Computed values

Task: estimate the r2SCAN result for tetragonal Ni₃Ir₂P₃ (I4/mmm).
Answer: ρ_calc 9.74 g/cm^3, ΔE vs. competing phases 79 meV/atom, cohesive energy 5.28 eV/atom and Fermi-level density of states 0.48 per eV per atom

Q: What does r2SCAN give for monoclinic MgZnGaSbN₄ (Pc)?
A: The ρ_calc is 5.53 g/cm^3, the ΔE vs. competing phases is 38 meV/atom and the cohesive energy is 3.81 eV/atom.